Computed values

| Compound | Case | Theory | Remark | Result |
|---|---|---|---|---|
| clean Ru(0001) | reaction HfCp(NMe2)3 → C11H22HfN3* + H* (by C-H scission; HfCp(NMe2)3 = (cyclopentadienyl)tris(dimethylamido)hafnium) at a full inhibitor layer of 3-hexyne (bound by hexyne → C6H9* + ½ H2; 3.2 per nm²), 1.57 nm² supercell, gas pressure 10 Pa | transition-state theory on optB88-vdW//r2SCAN+rVV10 | not checked against measurements; a product has no bond to the surface, and might desorb; with estimated vibrations | log10 of the rate constant of the reverse reaction in s⁻¹ at 250 °C 6.3 |
| amorphous HfO2 with 6.7 OH per nm² | reaction FC6H4NH2 → FC6H4NH2* (which only swaps a proton with the surface), 1.19 nm² cell, gas at 10 Pa | transition-state theory on optB88-vdW//r2SCAN+rVV10 | r2SCAN+rVV10 missed its lab check on sticking probabilities; a lower path may exist; one patch of a glass that a learned potential made; other bonds change too; the saddle may be that of another motion; the step only swaps a proton, and leaves the molecule whole | log10 of the rate constant of the reverse reaction in s⁻¹ at 250 °C 2.0 |
| bare TiN(100) | reaction RuO4 → RuO3* + O* at a full inhibitor layer of pyrrole (bound by pyrrole → C4H4N* + ½ H2; 3.9 per nm²), less one molecule per cell,, 1.78 nm² cell, gas at 10 Pa | transition-state theory on rev-vdW-DF2//r2SCAN+rVV10 | not checked against measurements; an unconfirmed saddle; other bonds change too; the inhibitors move aside, over an unknown barrier; with estimated vibrations | log10 of the rate constant of the reverse reaction in s⁻¹ at 250 °C -7.3 |
| native-oxide model for ruthenium consisting of a disordered RuO₂ layer on Ru(0001) with 3.8 OH per square nanometre | reaction MoCl5 → MoCl4* + Cl*, 1.57 nm² supercell, gas pressure 10 Pa | transition-state theory on r2SCAN+rVV10 | this method missed its lab check on sticking probabilities; a lower path may exist; one patch of a glass that a learned potential made; other bonds change too | log10 of the rate constant of the reverse reaction in s⁻¹ at 250 °C 7.6 |
| OH-terminated amorphous Al₂O₃ (7.2 OH nm⁻²) | reaction OH* + AcOH → OAc* + H2O (AcOH = acetic acid), 1.11 nm² supercell, gas pressure 10 Pa | transition-state theory on HSE06-D3(BJ)//r2SCAN+rVV10 | r2SCAN+rVV10 missed its lab check on sticking probabilities; one patch of a glass that a learned potential made; the slab has a lower form; with estimated vibrations | log10 of the rate constant of the reverse reaction in s⁻¹ at 250 °C 12.1; decadic logarithm of the reaction probability per incident molecule at 250 °C 0.0 |
| amorphous Si3N4 with 4.3 NH2 and 4.3 NH per nm² | reaction N-H* + SiMe3Cl → N-SiMe3* + HCl (SiMe3Cl = chlorotrimethylsilane), 1.16 nm² cell, gas at 10 Pa | transition-state theory on optB88-vdW//r2SCAN+rVV10 | r2SCAN+rVV10 missed its lab check on sticking probabilities; its edge-sharing tetrahedra may be unusually reactive; one patch of a glass that a learned potential made; the adsorbed by-product has given its proton to another atom; the slab has a lower form | log10 of the rate constant of the reverse reaction in s⁻¹ at 250 °C 1.8 |
| monoclinic ZrO₂(-111), hydroxylated (4.5 bridging OH per nm²) | reaction O-H* + RuO4 → O-RuO3(OH)*, 1.33 nm² supercell, gas pressure 10 Pa | transition-state theory on HSE06-D3(BJ)//r2SCAN+rVV10 | r2SCAN+rVV10 missed its lab check on sticking probabilities; other bonds change too | log10 of the rate constant of the reverse reaction in s⁻¹ at 250 °C 5.1 |
| bare Mo(110) | reaction Mo(MeCp)(CO)2(NO) → O* + C8H7MoNO2* (Mo(MeCp)(CO)2(NO) = dicarbonyl(methylcyclopentadienyl)(nitrosyl)molybdenum) at a full inhibitor layer of acetic acid (bound by AcOH → C2H3O* + O* + ½ H2; 3.9 per nm²), 1.54 nm² cell, gas at 10 Pa | transition-state theory on r2SCAN+rVV10 | not checked against measurements; from a constrained structure, not a true saddle; with estimated vibrations | log10 of the rate constant of the reverse reaction in s⁻¹ at 250 °C -11.9; decadic logarithm of the reaction probability per incident molecule at 250 °C 0.0 |
| bare W(110) | reaction MoCl5 → MoCl4* + Cl* at a full inhibitor layer of p-toluidine (bound by toluidine → C7H8N* + ½ H2; 2.0 per nm²), 1.48 nm² cell, gas at 10 Pa | transition-state theory on r2SCAN+rVV10 | not checked against measurements; each molecule is taken to wait as the bound ion; the inhibitors move aside, over an unknown barrier; with estimated vibrations | log10 of the rate constant of the reverse reaction in s⁻¹ at 400 °C 3.8 |
| OH-terminated amorphous SiO₂ (4.1 OH nm⁻²) | reaction MoF6 → MoF5* + F* at a full inhibitor layer of trimethoxy(propyl)silane (bound by Si(nPr)(OMe)3 + H* → SiC5H13O2* + CH4O; 2.8 per nm²), less one molecule per cell,, 1.45 nm² supercell, gas pressure 10 Pa | transition-state theory on HSE06-D3(BJ)//r2SCAN+rVV10 | not checked against measurements; a product has no bond to the surface, and might desorb; an unconfirmed saddle; one patch of a glass that a learned potential made; the slab has a lower form; with estimated vibrations | log10 of the rate constant of the reverse reaction in s⁻¹ at 400 °C -0.6 |
| Si₀.₅Ge₀.₅(100)-(2×1) with the dangling bond of each dimer atom saturated by one Cl | reaction BCl3 → BCl2* + Cl* (with further changes of bonds, opening one of the surface's Si-Ge bonds), 1.22 nm² supercell, gas pressure 10 Pa | transition-state theory on ωB97M-V//r2SCAN+rVV10 | r2SCAN+rVV10 missed its lab check on sticking probabilities; one random arrangement of the alloy; other bonds change too | log10 of the rate constant of the reverse reaction in s⁻¹ at 250 °C 6.2 |
| clean Co(0001) | reaction MoCl5 → MoCl4* + Cl* at a full inhibitor layer of acetylacetone (enol) (bound by Hacac → C5H7O2* + ½ H2; 2.7 per nm²), 1.47 nm² supercell, gas pressure 10 Pa | transition-state theory on rev-vdW-DF2//r2SCAN+rVV10 | not checked against measurements; a product has no bond to the surface, and might desorb; each molecule is taken to wait as the bound ion; from a constrained structure, not a true saddle; the top may be a constrained point on the way into the layer; with estimated vibrations | log10 of the rate constant of the reverse reaction in s⁻¹ at 400 °C 9.4 |
| Cu₂O(100) model of the Cu native oxide, with 5.6 bridging OH sites per nm² | reaction C4H10O3P* + H2 → BuPO3H2 + H* at a full inhibitor layer of butylphosphonic acid (bound by BuPO3H2 + OH* → PC4H10O3* + H2O; 5.6 per nm²), 1.43 nm² supercell, gas pressure 10 Pa | transition-state theory on HSE06-D3(BJ)//r2SCAN+rVV10 | r2SCAN+rVV10 missed its lab check on layers' densities and losses; a higher saddle may lie on the way; a lower path may exist | log10 of the rate constant of the reverse reaction in s⁻¹ at 250 °C 2.5; decadic logarithm of the reaction probability per incident molecule at 250 °C -17.8 |
| clean TiSi₂(001) with the C54 structure | reaction Ru(dmpd)2 → C14H21Ru* + H* (by C-H scission; Ru(dmpd)2 = bis(2,4-dimethylpentadienyl)ruthenium), 1.57 nm² supercell, gas pressure 10 Pa | transition-state theory on optB88-vdW//r2SCAN+rVV10 | r2SCAN+rVV10 missed its lab check on sticking probabilities; a higher saddle may lie on the way; other bonds change too; the slab has a lower form | log10 of the rate constant of the reverse reaction in s⁻¹ at 250 °C 7.8; decadic logarithm of the reaction probability per incident molecule at 250 °C 0.0 |
| amorphous MoO3 with 4.1 OH per nm² (a model of molybdenum's native oxide) | reaction MoF6 → MoF5* + F* (with one of the surface's OH pulled off it and onto the Mo, so that the unit has no bond to the surface), 1.46 nm² cell, gas at 10 Pa | transition-state theory on rev-vdW-DF2//r2SCAN+rVV10 | this method missed its lab check on sticking probabilities; a product has no bond to the surface, and might desorb; from a constrained structure, not a true saddle; one patch of a glass that a learned potential made; with estimated vibrations | log10 of the rate constant of the reverse reaction in s⁻¹ at 250 °C 7.3 |
| amorphous Si₂N₂O surface model with NH₂, OH and NH groups at respective areal densities of 1.7, 3.4 and 3.4 nm⁻² | reaction N-H* + PCl3 → N-PCl2* + HCl, 1.18 nm² supercell, gas pressure 10 Pa | transition-state theory on HSE06-D3(BJ)//r2SCAN+rVV10 | r2SCAN+rVV10 missed its lab check on sticking probabilities; its edge-sharing tetrahedra may be unusually reactive; one patch of a glass that a learned potential made; the adsorbed by-product has given its proton to another atom; the saddle covers only part of the step; the slab has a lower form | log10 of the rate constant of the reverse reaction in s⁻¹ at 250 °C -1.6 |
| clean Cu(111) | reaction HexSH → C6H13S* + H* (by S-H scission; HexSH = hexanethiol), 0.88 nm² supercell, gas pressure 10 Pa | transition-state theory on rev-vdW-DF2//r2SCAN+rVV10 | this method missed its lab check on sticking probabilities | log10 of the rate constant of the reverse reaction in s⁻¹ at 250 °C 4.5; decadic logarithm of the reaction probability per incident molecule at 250 °C 0.0 |
| OH-terminated amorphous TiO₂ (4.1 OH nm⁻²) | reaction O-H* + Ti(NMe2)4 → O-Ti(NMe2)3* + HNMe2 (Ti(NMe2)4 = tetrakis(dimethylamido)titanium) at a full inhibitor layer of aniline (bound by aniline + OH* → C6H6N* + H2O; 2.7 per nm²), 1.46 nm² supercell, gas pressure 10 Pa | transition-state theory on HSE06-D3(BJ)//r2SCAN+rVV10 | not checked against measurements; a surface atom is drawn up, over an unknown barrier; one patch of a glass that a learned potential made; the top may be a constrained point on the way into the layer; with estimated vibrations | log10 of the rate constant of the reverse reaction in s⁻¹ at 250 °C 4.4 |